formula & space group & system & functional & surface energy [J/m2] & measured \\
\hline
(10$\bar{1}$1)-oriented rhombohedral Ba$_{2}$PbSb$_{2}$O$_{8}$ surface & R$\bar{3}$m & - & DFT-r2SCAN & 0.4 & - \\
(11$\bar{2}$3)-oriented rhombohedral Ba$_{3}$Ta$_{2}$O$_{8}$ surface & R$\bar{3}$m & - & DFT-r2SCAN & 0.6 & - \\
(12$\bar{3}$2)-oriented rhombohedral Pr$_{3}$HoO$_{6}$ surface & R$\bar{3}$ & - & DFT-r2SCAN & 1.3 & - \\
ZrBi & Cmcm & (010) surface & DFT (LDA) & 0.9 & - \\
(221)-oriented B2 RhIn surface & - & - & DFT-r2SCAN & 1.4 & - \\
(20$\bar{2}$3)-oriented hexagonal Tl surface & P6$_{3}$/mmc & - & r2SCAN+rVV10 & 0.5 & Tl (phase not stated): mean surface energy = 0.56 J/m² (553 K) \\
(021)-oriented triclinic Sr$_{8}$Zr$_{7}$RuO$_{24}$ surface & P$\bar{1}$ & - & DFT-r2SCAN & 1.4 & - \\
HgBeTe2(114) surface & I-42d & - & r2SCAN+rVV10 & 0.5 & - \\
(001)-oriented orthorhombic HfRhSi surface & Pnma & - & DFT-r2SCAN & 2.4 & - \\
Rb2Te3 & Pnma & (011) surface & r2SCAN+rVV10 & 0.2 & - \\
(100)-oriented tetragonal ZrTa$_{2}$Al$_{4}$ surface & I4/mmm & - & DFT-r2SCAN & 2.1 & - \\
LiPb3 & I4/mmm & (110) surface & DFT-r2SCAN & 0.3 & - \\